Crystal	System	Method	Remark	a_iso(²⁷Al) [MHz]	²⁷Al anisotropic hyperfine constant b (A∥ = a + 2b) [MHz]
wurtzite AlN	Pt substituting for Al (Pt_Al), charge -1, spin 1, about Cs symmetry, nucleus: Al with 4 N at 1.85 to 1.90 Å, 3.1 Å from the atom with the most spin, mean of 2 alike	PBEsol on HSE06 geometries	the isotropic part lacks core polarization	-2.94	-0.38
sapphire (Al2O3)	Hf–Hf defect pair (Hf_Al–Hf_Al), charge +1, spin 1/2, about D3 symmetry, nucleus: Al with 6 O at 1.81 to 2.00 Å, 2.92 Å from the atom with the most spin, mean of 6 alike	HSE06	the isotropic part lacks core polarization	3.99	0.39